When isolated Fe atom on a suspended pristine 1H-WS₂ monolayer is calculated with RPBE on r2SCAN+rVV10 geometries (remark: not checked against measurements), the ΔE‡ for passage through the sheet, relative to the landing site is 2.96 eV.

When one Mg atom on suspended single-layer 1T-PtSe₂ with a closest-spaced pair of V_Se, one per face is calculated with RPBE on r2SCAN+rVV10 geometries (remark: not checked against measurements; leaving the opening costs more), the ΔE‡ for passage through the sheet, relative to the landing site is 1.08 eV.